DFT results

## Al1 Ga5 P6 (No. 156)
GFN1-xTB (tight binding) results
average volume per atom: 22.4 Å³ per atom

## Ruddlesden-Popper Sr2TiO4 (I4/mmm), -1% biaxial strain in the (110) plane
PW91 results
remark: doubtful
hole conductivity effective mass (directional harmonic mean): 1.465 m_e

## half-Heusler ZrCoBi, -0.5% uniaxial strain along [001]
r2SCAN0 results
theoretical minimum direct band gap: 3.334 eV

## Co6ZrSiGe5 (P-6m2), +1.5% uniaxial strain along [1-100]
PBEsol results
strain averaged over the two transverse directions: -0.315 %

## Nb1 O8 Si2 Y1 (No. 119)
PBEsol results
remark: doubtful
conduction-band effective mass: 2.23 m_e

## Ba2BiNbO6 (P4/mmm)
SevenNet-l3i5 (machine-learned potential) results
average volume per atom: 16.4 Å³ per atom

## Ge3Si3N8 (R-3m)
PET-OMAD-S+D3(BJ) (machine-learned potential) results
E_f: -0.82 eV atom⁻¹

## Ge1 Ru4 Si3 (No. 146), +1.2% uniaxial strain along [0001]
r2SCAN results
average volume per atom: 13.5 Å³ per atom